Calculated properties

A neutral carbon vacancy in Hf2CN [R-3m] (28-atom simulation cell) was studied in DFT-PBEsol, where its density of states within about 0.4 eV of the Fermi energy equals 0.246 states/eV per atom.
Within DFT-PBEsol, the (001) surface of Hg2P3Cl [C2/c] (11.2 Å film) is found to have an electron affinity (EA) of 4.81 eV.
Within DFT-PBEsol, a neutral nitrogen vacancy (next to 1 Al and 5 Sc) in Sc3GaAlN5 [Cm] (30-atom supercell, referenced to the pure elements) is found to have a formation energy of 3.80 eV.
Within SCAN, chlorine replacing selenium in CdI2-type HfSe2 (on 1 of 18 sublattice sites) (remark: doubtful: it includes the strain energy of another functional's geometry) is found to have a substitution energy E_sub of -0.54 eV.
Within rSCAN, a 2D form of MoTe2 is found to have a work function φ of 4.64 eV.
The (100) surface plane of Ga2AlNAs2 [I-4m2] (3.7 Å thick film) was studied in DFT-PBEsol, where its electron affinity (EA) equals 4.41 eV.
A neutral oxygen vacancy (next to 3 Ga and 1 Zn) in Zn2Ga3AlO8 [R-3m] (28-atom supercell, referenced to the pure elements) was studied in DFT-PBEsol, where its formation energy equals 4.94 eV.
The (11-20) surface of CoCu [P-6m2] (7.5 Å film) was studied in DFT-PBE, where its average nearest-neighbor distance equals 2.396 Å, its slab thickness between the outermost nuclei equals 6.222 Å and its minimum interatomic distance equals 2.328 Å.
Within hybrid DFT (HSE06), bismuth replacing tin in Mg2SnSe3 [Immm] (on 1 of 5 sublattice sites) is found to have a calculated widest gap in the density of states around EF of 1.178 eV and a calculated occupied-unoccupied gap of 0.000 eV.
Within DFT-PBEsol, iodine replacing tellurium in a sheet of TiPtSe3Te (on 1 of 6 sublattice sites) is found to have a lattice parameter a of 3.590 Å, a unit-cell parameter b of 6.070 Å, a vertical height h between the lowest and highest atoms of 3.816 Å, a mean distance between the dopant and its 3 nearest neighbours of 3.026 Å and a ΔA_atom/A_atom of 0.019 %.
Within DFT-PBE, neutral interstitial oxygen in ordered W0.5Mo0.5Si2 [P2_1/m] (24-atom supercell, referenced to the pure elements) is found to have a formation energy of 1.71 eV.
Within DFT (LDA), the (11-20) surface plane of ordered Hg0.5Zn0.5Se [P3m1] (4.2 Å thick film) is found to have an electron affinity (EA) of 4.22 eV.